Computed values

Formula	Method	Theoretical band gap [eV]	measured
zincblende SiGe	SCAN	0.78	Si0.5Ge0.5 (alloy, amorphous): optical gap = 1.45 eV (film, hydrogenated a-Si,Ge:H, about 50 at.% Ge, glow discharge, Tauc plot)